Computed values

formula; symmetry; system; method; remark; shortest As–S bond length, q = +3 [Å]; shortest As–S bond length, q = +2 [Å]
zinc-blende ZnS; #216; As in an interstitial position (As_i); DD-RSH-CAM; the guest may have taken a host atom's site; 2.25; 2.26